According to PBE+D3(BJ), In2PAs [P-4m2] (+0.5% biaxial strain in the (001) plane) has a volume per atom of 27.1 Å3/atom.
At the r2SCAN level, Sn2S3Se [Imm2, orthorhombic] ((001) biaxial strain, ε = +0.75%) shows a volume per atom of 24.8 Å3/atom.